Simulation summary

crystal; symmetry; system; method; remark; net spin moment [μB per atom]; measured
NaLiCoS2; Cm, No. 8; -; PBEsol; -; 0.00; -
Fe3N2; I4/mmm, No. 139; AFM stacking of FM (110) layers; PBEsol; -; 0.00; -
half-Heusler ErNiSb; -; biaxially strained by +2% in the (110) plane, cell otherwise fixed; HSE12s; -; 1.00; -
NbWCo10; P312, No. 149; -; PBEsol; -; 0.75; -
potassium hexachlororuthenate(IV); P-3m1, No. 164; -; LDA; -; 0.22; -
BaVS2H; P4/mmm, No. 123; -; r2SCAN; -; 0.00; -
Li2MnCl4; I-4; spins up-up-down; PBEsol+SOC; -; 0.24; -
VReFe4; F-43m, No. 216; -2% (001) biaxial strain; r2SCAN; doubtful; 1.40; -
MgFe2B2; I4/mmm, No. 139; -; PBEsol+SOC; -; 0.00; -
URh2Si2; I4/mmm, No. 139; +2.4% (110) biaxial strain; r2SCAN; -; 0.00; -
strontium cobalt tungstate; Fm-3m, No. 225; -; HSEsol; -; 0.30; -
ReW3S7Te; P3m1, No. 156; -; SCAN+rVV10; -; 0.05; -
BaNi4O7; P63/m, No. 176; in the BaFe4O7 lattice; HSE06; doubtful; 0.33; -
ZrVNi2Si4; P4mm, No. 99; -; BLYP; -; 0.08; -
Nb2MnFeIr2Al2; P-4m2; +1.5% biaxial strain in the (001) plane; r2SCAN; -; 0.65; -
GdCr2Ge2; I4/mmm; on the lattice of NpCr2Ge2; PBEsol; -; 1.40; -
LiLa2FeO6; R-3; -0.75% uniaxial strain along [0001]; HSE06; not the ground state; 0.30; -
MgV2O4; I41/amd, No. 141; external pressure of 5 GPa; r2SCAN; -; 0.00; -
potassium oxopentachloromolybdate(V); I4mm, No. 107; -; HSE06; -; 0.11; -
Fe5Si; P-3m1; +0.5% biaxial strain in the (0001) plane; LDA; -; 1.45; -
MnCo2Ge; Fm-3m; -1% biaxial strain in the (111) plane; LDA; -; 1.25; unstrained MnCo2Ge (Fm-3m): saturation moment per atom = 1.28 μB
Ba3SrFe2Se9; P3m1, No. 156; external pressure of 6 GPa; SOGGA; not the ground state; 0.04; -
Mn5Ga6; Immm; -; HSE03; -; 1.50; -
Ta2MnPd9; I4/mmm; +1.2% uniaxial strain along [100]; r²SCAN+rVV10; not the ground state; 0.42; -
MnPd9Au2; P4/mmm, No. 123; -; LDA; -; 0.40; -
PtPd3Ni4; I4/mmm; -1.5% biaxial strain in the (001) plane; TM; -; 0.55; -
Sc2MnIr2NiAl2; P-4m2, No. 115; -; LDA; -; 0.19; -
HfMoSn2Se8; C2/m, No. 12; -2.25% (010) biaxial strain; r²SCAN-L; -; 0.00; -
U2Co3Si; P63/mmc, No. 194; +2.4% (0001) biaxial strain; PBEsol; -; 0.14; -
manganese aluminum; Pm-3m, No. 221; -0.75% uniaxial strain parallel to [111]; r2SCAN; -; 1.58; -
Sr2MnMoO6; I4/m, No. 87; -; MS0; doubtful; 0.10; -
CoCu3; Pmmn, No. 59; -; PBEsol; not the ground state; 0.38; -